{"formula": "Hf(NMe2)4 adsorbed on AlN(0001), with three F for every four top Al atoms", "case": "coverage 1.00 per nm², intact", "xc": "rev-vdW-DF2//r²SCAN+rVV10", "remark": "not checked against measurements; partly dissociated, with a bond stretched by over 18%; the slab has an unscreened polarization field; a bond of the surface opens", "E_ads (negative for stable adsorption) [eV]": -4.35}
{"formula": "C on Hf's site near the interface of amorphous HfO2 on amorphous SiO2", "case": "0.1 Å into the amorphous SiO2 from interface 2, at a site bonded to 7 O, Fermi level at the VBM of amorphous HfO2, against graphite and hcp Hf", "xc": "r2SCAN", "remark": "one site in one model; includes a wider rearrangement of the stack; not converged with the cell's size; not checked against measurements", "formation energy, charge state 0 [eV]": 8.13, "formation energy, charge state -1 [eV]": 12.04, "formation energy, charge state -2 [eV]": 13.94, "formation energy, charge state -3 [eV]": 18.25, "formation energy, charge state -4 [eV]": 21.67}
{"formula": "monoclinic gallium oxide", "case": "(S_{O}–Fe_{Ga}) defect complex, energetically preferred configuration in each charge state", "xc": "r2SCAN", "remark": "not checked against measurements", "V_rel (q = 0) [Å³]": 12.8}
{"formula": "ZnO (P63mc) with Hf on 6.25% of the Zn sites (2.6×10²¹ cm⁻³)", "case": "periodic array of neutral dopants, at the undoped r2SCAN lattice, site symmetry 3m, no spin-orbit coupling", "xc": "HSE06 on r²SCAN geometries", "remark": "this method missed its lab check; another form is close in energy, and other methods may prefer it", "Burstein–Moss shift ΔEBM (undoped host, rigid bands, same electron concentration) [eV]": 2.791, "optical mass m_opt of the unperturbed host bands filled to the same electron concentration [m_0]": 0.668, "unscreened plasma energy of the undoped host in the rigid-band approximation at the same electron concentration [eV]": 3.31}
{"formula": "single Bi adatom on F-terminated Si(111) (one F per surface Si atom)", "xc": "r²SCAN+rVV10", "remark": "this method missed its lab check on barriers; the search for paths was incomplete; the adatom is metastable, as it's lower once it enters or rearranges the surface; an idealized termination", "adatom migration barrier for hopping in the most favorable direction [eV]": 0.010}
{"formula": "Ti(N(CH3)2)Cl adsorbed on Si/Ti-terminated C54-TiSi2(131) (axes a < b < c)", "xc": "rev-vdW-DF2", "Bader charge on the adsorbate (net) [e]": 0.11, "Δφ on adsorption at 1.11 nm² per adsorbate [eV]": -0.46, "highest adsorbate normal-mode frequency (harmonic approximation) [1/cm]": 3008}
{"formula": "clean Ge(100)-p(2×2) surface with asymmetric dimers", "case": "Si atom (bonded to 3 Cl and Si) of intact adsorbed Si2Cl6, adsorbed at an areal density of 0.78/nm²", "xc": "HSE06 ΔSCF on r²SCAN+rVV10 geometries", "remark": "not checked against measurements; at best metastable, as a reacted form is lower", "Si 2p3/2 binding energy shift relative to Si bonded to 3 Cl and Si in gas-phase Si2Cl6 [eV]": -2.52}
{"formula": "SiH3Cl* → SiH3* + Cl* on Co/Si-terminated CoSi(100) with 2.6 acac per nm²", "case": "1.56 nm² cell, acac: acetylacetonate", "xc": "optB88-vdW//rev-vdW-DF2", "remark": "the same calculation in rev-vdW-DF2 missed its lab check on clean surfaces' barriers; the barrier may be too high, as the path starts above the reactants' lowest state; the clean surface's cell may differ in width", "difference in gas-referenced transition-state energy between the covered and clean surfaces (covered − clean) [eV]": 1.18}
{"formula": "HF-mediated Si–O bond scission in the SiO2 model cluster Si(OH)2F-OSi(OH)3 in water", "case": "associative pathway, 6 additional explicit waters, etchant concentration 1 mol/L", "xc": "B3LYP-D4/C-PCM", "remark": "this method missed its lab check", "free energy difference at 25 °C between the two points that fix the ωB97M-V barrier (upper minus lower) [kJ/mol]": 30.8}
{"formula": "gaseous YCp2H", "case": "name: bis(cyclopentadienyl)hydridoyttrium", "xc": "binary-encounter-Bethe (BEB) theory on G0W0 levels//ωB97X-D3(BJ)", "remark": "not checked against measurements", "total EI cross section (10 eV) [Å²]": 1.23, "total EI cross section (12 eV) [Å²]": 3.25, "total EI cross section (15 eV) [Å²]": 6.79, "total EI cross section (20 eV) [Å²]": 13.0, "total EI cross section (30 eV) [Å²]": 21.7, "total EI cross section (50 eV) [Å²]": 28.3}
{"formula": "wurtzite zinc oxide", "case": "Rh_{Zn} defect, charge 0, spin 3/2, about C3v symmetry, nucleus: Zn with 4 O at 1.96 to 1.98 Å, 3.27 Å from the atom with the most spin, mean of 6 alike", "xc": "HSE06", "remark": "the isotropic part lacks core polarization", "isotropic hyperfine coupling constant of ⁶⁷Zn [MHz]": -0.84, "Zn-67 anisotropic HFCC A_dip (A∥ = A_iso + 2A_dip) [MHz]": -0.19}
{"formula": "amorphous InGaZnO_x (In/Ga/Zn molar ratio 2/3/1)", "case": "O atom (bonded to 2 In and 1 Zn; 2.91 Å from the defect) at an O vacancy (charge 0; the missing O was bonded to 3 In; nearest metals In at 1.4 Å, In at 2.1 Å, In at 2.2 Å, Ga at 3.1 Å and Zn at 3.3 Å)", "xc": "r2SCAN", "remark": "not checked against measurements; a learned potential made the glass; with the core hole its sign may differ", "ΔEB(O 1s, initial state) with respect to the pristine-film O average [eV]": -0.62, "O 1s BE shift (initial state only, same atom, defective minus pristine) [eV]": -0.20}
{"formula": "m-zirconia", "case": "Ba_{Zr} defect, charge -1, spin 1/2, about C1 symmetry, nucleus: Ba with 8 O at 2.39 to 3.28 Å, part of the defect, 4.45 Å from the atom with the most spin", "xc": "HSE06", "remark": "this charge is never the stable one; the isotropic part lacks core polarization", "isotropic ¹³⁷Ba hyperfine coupling a [MHz]": 88.0, "anisotropic ¹³⁷Ba hyperfine parameter b (A∥ = a + 2b) [MHz]": 27.7}
{"formula": "α-cristobalite SiO2(101) slab with single (Q3) silanols at a coverage of 4.9 nm⁻²", "case": "O atom (in a molecule with no bond to the surface; bonded to C and Si; accepting an H bond from O; one of 3 alike) of intact adsorbed SiMe(OMe)3, adsorbed at an areal density of 0.61/nm²", "xc": "r²SCAN ΔSCF on r²SCAN+rVV10 geometries", "remark": "not checked against measurements", "core-level O 1s binding-energy shift (relative to O bonded to C and Si in gaseous SiMe(OMe)3) [eV]": 0.78, "initial-state part of the O 1s shift (relative to O bonded to C and Si in gaseous SiMe(OMe)3) [eV]": 1.58, "final-state (screening) part of the O 1s shift (relative to O bonded to C and Si in gaseous SiMe(OMe)3) [eV]": -0.80}
{"formula": "hydrogenated amorphous silicon carbide (SiC:H) with 42% H (modelled as Si40C44H60)", "case": "reaction Si-CH3 + HBr → Si-Br + CH4 of one molecule with one Si-CH3 bond, at one 1.89 Å bond picked for a low product, with the attacked Si bonded to 4 C, and the leaving C to 3 H and 1 Si at angles of 104°, 109° and 122° to the bond", "xc": "r²SCAN on r²SCAN+rVV10 geometries", "remark": "not checked against measurements; the glass is a bond-switching model", "energy of the unreacted molecule adjacent to the bond vs. the isolated molecule and guest-free glass [eV]": 0.04}
{"formula": "Ta(110) with 3.3 Cl per nm² on its terrace", "case": "etch step *TaOCl + *Cl → TaOCl2(g) (the Ta is an adatom, and takes Cl from the terrace), 1.23 nm² cell", "xc": "RPBE//r²SCAN+rVV10", "remark": "not checked against measurements; a higher saddle may lie on the way; the open-shell product is less sure", "highest overall barrier between any state and a later state, with the desorption step counted [eV]": 3.43}
{"formula": "surface-hydroxylated anatase TiO2(001) (4.7 OH_t/nm²)", "case": "S atom (in CH3O3S; bonded to 3 O and C) of the adsorbed product of the step OH* + MeSO3H → O3SMe* + H2O, adsorbed at an areal density of 0.78/nm²", "xc": "PBEsol ΔSCF on r²SCAN+rVV10 geometries", "remark": "its lab check passed, but had no case like this; the real surface's full reconstruction is left out; the product may have lower forms", "binding energy Eb of the sulfur 2p3/2 level with respect to the vacuum level of the surface without adsorbates (calibrated to one measured line) [eV]": 173.68}
{"formula": "bare Ru(0001)", "case": "band of the antisymmetric deformation of CH3 bonded to C (the higher in wavenumber of 2 such; 3 modes per cell) at the reacting site after the step AlMe2(OiPr) → AlMe(OiPr)* + Me*, 1.0 nm² cell", "xc": "r²SCAN+rVV10", "remark": "such values missed their lab check in r2SCAN+rVV10; the product may have lower forms", "harmonic frequency ω of the band's lowest-frequency mode [1/cm]": 1454, "max. harmonic freq. in the band [1/cm]": 1484}
{"formula": "interstitial Ni in a-SiCN:H with 21 at.% H", "case": "averaged over the lowest-energy site in each cell", "xc": "r²SCAN+rVV10 on r²SCAN geometries", "remark": "not checked against measurements; the glass is a bond-switching model; the guest binds to a flaw of the glass in some cells; charge or spin leaves the guest in some cells; inside a band", "(3+/2+) thermodynamic transition level above the valence band edge [eV]": -0.29}
{"formula": "gaseous Ti(iPr-amd)2Cl2", "case": "from the P21/c crystal, 8 f.u. per primitive cell, hypothetical, assumed isostructural with the Zr analogue", "xc": "r²SCAN on an unrelaxed geometry taken from a crystal", "energy of the S = 1 state relative to the S = 0 state [kJ/mol]": 145}
{"formula": "Nb in place of one Mo atom 1.1 Å below the Si-terminated tetragonal MoSi2(112) surface", "xc": "rev-vdW-DF2", "remark": "this method missed its lab check on pure metals", "substitution energy of Nb for Mo relative to bulk Nb and bulk Mo [eV]": 0.01, "segregation energy ΔE_seg referenced to a like site 5.0 Å beneath the surface (negative values favour this site) [eV]": -0.23}
{"formula": "F dopant at the O site of amorphous In-Ga-O with cation ratio In:Ga = 2:1", "case": "average over sites", "xc": "DD-PBE0", "remark": "a learned potential made the glass; not checked against measurements; a lower hop is often missed; one hop doesn't show how mobile it is; the sites that gave a value needn't be typical", "minimum F jump barrier, charge state +1 [eV]": 1.42}
{"formula": "amorphous GeS2 network", "case": "one Kr atom, at the bottleneck in one periodic cell, closest contact 3.29 Å between Kr of the gas and S of the glass, opening centred 1.85 Å from the nearest atom of the undisturbed structure", "xc": "r²SCAN+rVV10", "remark": "not checked against measurements; a learned potential made the glass", "percolation barrier for permeation through the glass, measured from the free gas [eV]": 0.67, "diffusion activation energy ED (maximum along the most favourable pathway through the glass, measured from the most stable site) [eV]": 0.74, "change in the permeation barrier due to zero-point motion [eV]": 0.01}
{"formula": "bare (110) face of AlAs", "case": "reaction GeH4(g) → GeH3* + H* (dissociative adsorption; GeH3 goes to the Al atom and H to the As atom) at two bonded surface atoms (bare Al and bare As), lateral cell size 1.36 nm²", "xc": "HSE06-D3(BJ)//r²SCAN+rVV10", "remark": "not checked against measurements", "ΔE_ads of the pre-reaction complex (negative when bound) [eV]": -0.57, "reaction energy relative to the separated reactants [eV]": -0.17, "reaction energy from the separated reactants to the product, at the best site found [eV]": -0.98}
{"formula": "Ga vacancy near the interface of SiO2 on the polar faces of GaN", "case": "5.9 Å inside GaN from its Ga-polar (0001) interface with SiO2 (interface 1), bonded to 4 N", "xc": "HSE06", "remark": "one site in one model; not converged with the cell's size; an unsure charge correction; this method missed its lab check", "Franck–Condon (vertical) charge transition level, -1 → -2, above the GaN valence band edge [eV]": 2.27, "Franck-Condon relaxation energy in charge state -2 after the vertical transition from -1 [eV]": 0.61, "Franck–Condon (vertical) charge transition level, -2 → -1, above the GaN valence band edge [eV]": 1.12, "Franck-Condon relaxation energy in charge state -1 after the vertical transition from -2 [eV]": 0.55, "ΔQ (-1/-2) [amu^½ Å]": 2.0}
{"formula": "Ta2N (ditantalum nitride)", "sg": "P-31m, no. 162", "case": "Cr_{Ta} defect, element-rich limits at μi = μi(pure element) or where a vacancy formation energy reaches zero, other compounds neglected", "xc": "RPBE on r²SCAN geometries", "remark": "not checked against measurements", "dissolution energy of Cr from bulk Cr (Ta-rich) [eV]": 1.32, "dissolution energy of Cr from bulk Cr (N-rich) [eV]": 0.14}
{"formula": "hydroxylated cubic bixbyite In2O3(111) (3.4 bridging OH/nm²)", "case": "surface In atom (bonded to 5 O, and to Br of the adsorbate; 1.6 Å below the adsorbate-free surface's top heavy atom) beside reacted HBr (split into Br (on In) and H (on O)), adsorbed at an areal density of 0.56/nm²", "xc": "r²SCAN on r²SCAN+rVV10 geometries", "remark": "other products may be lower", "ground-state partial charge on In from Bader analysis [e]": 1.86, "Bader charge of In with the core hole (hole charge included) [e]": 2.25}
{"formula": "perovskite (SrTiO3)_8 cell with Bi occupying 1 and Na occupying 1 of the Sr positions", "case": "relaxed to zero stress, lowest-energy configuration sampled, SG P1", "xc": "r²SCAN+rVV10", "remark": "not checked against measurements; functionals give different space groups", "mean Sr–X distance (X = bonded atom) [Å]": 2.707, "minimum bond length around Sr [Å]": 2.537, "CN_eff(Sr)": 10.9, "largest deviation of Sr from its ideal lattice site [Å]": 0.21, "mean Na–X distance (X = bonded atom) [Å]": 2.710, "minimum bond length around Na [Å]": 2.516}
{"formula": "monoclinic hafnium oxide", "sg": "P2_1/c, no. 14", "case": "(Si_{Hf}–Ca_{Hf}) defect complex, charge -1, spin 1/2, about C1 symmetry, nucleus: Si with 5 O at 1.67 to 1.84 Å, part of the defect, 1.73 Å from the atom with the most spin", "xc": "DD-PBE0 on HSE06 geometries", "remark": "this charge is never the stable one; the isotropic part lacks core polarization", "isotropic hyperfine interaction with the ²⁹Si nucleus [MHz]": 19.5, "anisotropic part b of the silicon-29 hyperfine interaction (where A∥ = a + 2b) [MHz]": -0.46}
{"formula": "vapor-phase ligand metathesis of Ga(C2H5)(CH3)2 with Al(CH3)3 giving Ga(CH3)3 and Al(C2H5)(CH3)2", "xc": "ωB97X-D3(BJ)", "ΔrS(298 K, 1 bar) [J/(mol K)]": -0.7, "ΣZPE(products) − ΣZPE(reactants) [kJ/mol]": 0.6}
{"formula": "ZB gallium arsenide", "case": "(Ga_{As}–C_{As}) defect complex, charge 0, spin 1/2, about Cs symmetry, nucleus: C with 4 Ga at 1.98 to 2.07 Å, part of the defect, 4.34 Å from the atom with the most spin", "xc": "PBEsol on HSE06 geometries", "remark": "probably depends on the cell's size", "isotropic ¹³C hyperfine coupling constant [MHz]": -0.32, "axial component b of the carbon-13 hyperfine tensor (A∥ = a + 2b) [MHz]": 0.21, "spin-up minus spin-down electron count in the atom's Voronoi cell [electrons]": 0.001}
{"formula": "reaction NH* + O* → OH* + N* on Al/Cu-terminated θ-CuAl2(101)", "xc": "RPBE//rev-vdW-DF2", "ETS − EIS, with the reactants adsorbed separately as the initial state [eV]": 1.28}